rev-vdW-DF2 with HSE06 band edges run on antiferroelectric PbZrO3, Ca atom occupying a Pb lattice site (CaPb), Wyckoff 4h site, 8 O neighbours at 2.73 Å on average, chemical potentials of the pure elements (remark: not checked against measurements) finished: formation energy with Fermi level in mid gap = -3.95 eV, most stable charge with Fermi level in mid gap = 0.00 e
rev-vdW-DF2 with HSE06 band edges run on orthorhombic GeSe, C atom occupying a Se lattice site (CSe), chemical potentials referenced to the elemental phases (remark: not checked against measurements) finished: formation energy with Fermi level in mid gap = 3.26 eV, most stable charge with Fermi level in mid gap = -2 e
HSE06 run on Pb2ZrTiO6 [R3m], S atom occupying an O lattice site (SO), occupying the 9b position with 1 Ti and 1 Zr neighboring it at an average of 2.05 Å, atoms exchanged with the pure elemental phases (remark: not checked against measurements) finished: formation energy with Fermi level in mid gap = 3.21 eV, most stable charge with Fermi level in mid gap = 0.00 e, formation energy with Fermi level at valence band top (charge 0) = 3.21 eV
HSE06 run on ferroelectric LiNbO3 [R3c], Ga on Li's site, with the pure elements as reservoirs (remark: not checked against measurements) finished: formation energy with Fermi level in mid gap = -0.35 eV, most stable charge with Fermi level in mid gap = 2 e, formation energy with Fermi level at valence band top (charge +2) = -5.58 eV, formation energy with Fermi level at valence band top (charge +1) = -0.99 eV
HSE06 run on HfZrO4 [P21], Bi on Zr's site, an ordered alloy, with the pure elements as reservoirs (remark: a hybrid suits this metal reservoir poorly; not checked against measurements) finished: formation energy with Fermi level in mid gap = 8.04 eV, most stable charge with Fermi level in mid gap = -1 e, formation energy with Fermi level at valence band top (charge +1) = 6.94 eV, formation energy with Fermi level at valence band top (charge -1) = 10.92 eV
r²SCAN with HSE06 band edges run on wurtzite AlN [P6₃mc], Bi on the Al site, μ_i = μ_i(pure element) for every species (remark: not checked against measurements) finished: formation energy with Fermi level in mid gap = 7.73 eV, most stable charge with Fermi level in mid gap = 0.00 e
HSE06 run on gamma-InSe [R3m], interstitial Na, with the pure elements as reservoirs (remark: a lower state may be missing; not checked against measurements) finished: formation energy with Fermi level in mid gap = -1.16 eV, most stable charge with Fermi level in mid gap = 1 e, formation energy with Fermi level at valence band top (charge +1) = -1.74 eV
rev-vdW-DF2 with HSE06 band edges run on 1T-HfS2 [P-3m1], In on Hf's site, with the pure elements as reservoirs (remark: not checked against measurements) finished: formation energy with Fermi level in mid gap = 4.04 eV, most stable charge with Fermi level in mid gap = -1 e